First-principles data

| crystal | symmetry | method | elastic shear modulus [GPa] | modulus of elasticity [GPa] |
|---|---|---|---|---|
| CdAl2SiP4 | Pc | DFT (r2SCAN) | 46 | 117 |
| Hf3Ti3N5 | Cm | DFT (r2SCAN) | 142 | 355 |
| Na3Zn4InF12 | Pm | r²SCAN+rVV10 | 30 | 80 |
| Ni3Sn-type lanthanum trialuminide | - | DFT (r2SCAN) | 43 | 105 |
| CrVO4-type gallium orthophosphate | - | DFT (r2SCAN) | 83 | 203 |
| LuMo3 | P4/nmm | DFT (r2SCAN) | 73 | 185 |
| Cs2SeS | P21/c | r²SCAN+rVV10 | 6 | 15 |
| BeTiN2 | P3m1 | DFT (r2SCAN) | 136 | 342 |
| Li4Ca3Si2N6 | C2/m | r²SCAN+rVV10 | 80 | 193 |
| Ti3Nb2WO14 | C2/m | r²SCAN+rVV10 | 55 | 144 |
| Ag2Al2TeS3 | C2 | r²SCAN+rVV10 | 17 | 47 |
| Ra7Ba25O32 | Pm-3m | DFT (r2SCAN) | 36 | 93 |
| perovskite praseodymium scandate | - | DFT (r2SCAN) | 88 | 225 |
| Zr3Pt | Pm-3n | DFT (r2SCAN) | 30 | 84 |
| ε-tricopper antimonide | - | DFT (r2SCAN) | 25 | 70 |
| Zr3Te2 | I4/mmm | DFT (LDA) | 44 | 106 |
| YPaAs3 | P4/nmm | DFT (r2SCAN) | 59 | 147 |
| TiTaVCo3Sn2Bi | Cm | DFT (r2SCAN) | 73 | 189 |
| In4SnSe2S6 | Cm | r²SCAN+rVV10 | 23 | 62 |
| silver(II) sulfate | C2/c | DFT (r2SCAN) | 14 | 35 |
| CeCoSi2 | Cmcm | DFT (r2SCAN) | 72 | 181 |
| LiAlGeTe4 | I-4 | DFT (r2SCAN) | 11 | 28 |
| Cs7Zn12GaSe16 | P1 | r²SCAN+rVV10 | 16 | 40 |
| Ta12Au6N5 | C2/m | DFT (r2SCAN) | 79 | 213 |